First-principles data

Al5As4LiSe2 (Pmc21, orthorhombic), Ge_As by the study of a defect (r2SCAN+rVV10, against HSE06's band edges, with one trapped carrier's self-interaction removed) -> defect's formation energy in mid-gap, under the growth that favours it 0.30 eV
Ga2GeN4Zn (Pmn21, orthorhombic), Li_Zn by the study of a defect (r2SCAN, against HSE06's band edges, with one trapped carrier's self-interaction removed) -> defect's formation energy in mid-gap, under the growth that favours it 1.10 eV
Hg2TlI (Cmcm), interstitial H by the study of a defect (r2SCAN+rVV10, against HSE06's band edges) -> defect's formation energy in mid-gap, under the growth that favours it 1.91 eV
chalcopyrite MgSiAs2 (I-42d), Li on Mg's site by the study of a defect (r2SCAN, against HSE06's band edges, with one trapped carrier's self-interaction removed) -> defect's formation energy in mid-gap, under the growth that favours it 0.34 eV